1. Co in place of one N atom 4.3 Å below the TiN(100) surface: RPBE on rescaled rev-vdW-DF2 geometries (remark: the same calculation in rev-vdW-DF2 missed its lab check on pure metals; a lower state may have been missed; a lower magnetic state may have been missed) substitution energy (Co taken from ferromagnetic solid Co, N returned to gaseous NH3 minus 3/2 H2) 4.26 eV
2. W at the Σ3(111)[1-10] symmetric tilt CTB of fcc Ir, substitutional (Ir replaced), solute loading 3.12 atoms per nm²: PBEsol + Landauer transport (remark: the same calculation in r2SCAN missed its lab check on pure metals' clean boundaries; may not be converged) change in specific resistance relative to the clean grain boundary 0.179 fΩ m², area-specific resistance 0.275 fΩ m², mean electron reflectance 34.4 %, areal Landauer conductance 1.251 ×10¹⁵ S/m²
3. the gas-phase dissociative ionization e⁻ + Zr(OMe)4(PH3) → Zr(OMe)4⁺ + PH3 + 2 e⁻: PBE0-D3(BJ)//ωB97X-D3(BJ) (remark: not checked against measurements) thermochemical threshold at 0 K 8.93 eV
4. the reaction CH3N(CH3)CH2CH2* → CH3N(CH3)CHCH2* + H* on Al-terminated Ni2Al3(10-11): optB88-vdW//rev-vdW-DF2 (remark: the same calculation in rev-vdW-DF2 missed its lab check; the barrier may be too low, as DFT didn't follow the whole path) forward activation barrier from the adsorbed reactant 1.31 eV
5. GaAlSb$_2$ in P-4m2, Nb$_\text{Ga}$, ordered alloy: r2SCAN+rVV10 nearest-neighbour Nb–Sb distance, charge state +1 2.72 Å, Nb displacement from the ideal lattice site, charge state +1 0.06 Å, nearest-neighbour Nb–Sb distance, charge state 0 2.75 Å, Nb displacement from the ideal lattice site, charge state 0 0.04 Å
6. cubic diamond (C), Nb$_\text{C}$, charge 0, spin 1/2, about D2d symmetry, nucleus: C with 4 C at 1.50 to 1.56 Å, 2.57 Å from the atom with the most spin, mean of 4 alike: r2SCAN on HSE06 geometries (remark: in a test radical the isotropic part was over 25% off the all-electron value) isotropic ¹³C hyperfine coupling constant -0.40 MHz, b(¹³C) (where A∥ = a + 2b) 0.75 MHz
7. clean Co(0001) surface, Ge atom (in GeH3; bonded to 3 H, and to 3 Co of the surface) of the adsorbed product of the step GeH4 → GeH3* + H*, coverage 1.19 × 10¹⁴ cm⁻²: RPBE ΔSCF on r2SCAN+rVV10 geometries (remark: its lab check passed, but had no case like this; a 3p hole stands in for the 3d one; the product may have lower forms) binding energy of the Ge 3d5/2 photoemission line (zero at the Fermi level, calibrated using one measured line) 29.26 eV
8. reaction Al(N(CH$_3$)$_2$)F* → AlF* + N(CH$_3$)$_2$* on Al-terminated D023-ZrAl$_3$(110): r2SCAN+rVV10//rev-vdW-DF2 (remark: the same calculation in rev-vdW-DF2 missed its lab check) forward activation barrier from the adsorbed reactant 0.95 eV